First-principles data

Task: estimate the r2SCAN+rVV10 result for Fr$_2$PoSe$_2$ (space group Cmc2$_1$, #36).
Answer: volume 43 Å³/atom

Q: What does r2SCAN+U give for FeBaRb$_2$O$_4$ (space group I$\bar{4}$, #82)?
A: The volume is 20 Å³/atom.

Task: estimate the r2SCAN result for Sn$_4$Au$_3$ScSr$_2$ (space group P$\bar{4}$m2, #115).
Answer: volume 26 Å³/atom

Task: estimate the r2SCAN result for Ga$_4$InMg$_3$ (space group Pmma, #51).
Answer: volume 19 Å³/atom